{"formula": "Sn at the Σ9 (221)[1-10] symmetric tilt grain boundary in fcc Rh", "case": "substituting for Rh, 1.15 solute atoms per nm²", "xc": "r2SCAN + Landauer transport", "remark": "this method missed its lab check on pure metals' clean boundaries; may not be converged", "specific resistance added to the clean boundary's [fΩ m²]": 0.055, "specific resistance [fΩ m²]": 0.459, "mean electron reflection probability [%]": 50.9, "Landauer conductance per area [×10¹⁵ S/m²]": 1.109}